At the r2SCAN+rVV10 level, NiIBr in P63mc, hexagonal shows a density ρ of 5.60 g/cm^3, an energy above the convex hull of competing phases of 25 meV atom⁻¹ and a cohesive energy of 3.11 eV per atom. At the r2SCAN level, Li2Mn3O(BO3)2 in Cc, monoclinic shows a formation energy of -2.25 eV per atom. According to PBE, half-Heusler ErPdSb (remark: 4f moments left out) has a net magnetic moment μ of 0.00 μB per atom. According to HSE06, Cs2TlScF6 in Fm-3m, cubic has a calculated smallest valence-to-conduction band separation at the same k-point of 6.53 eV.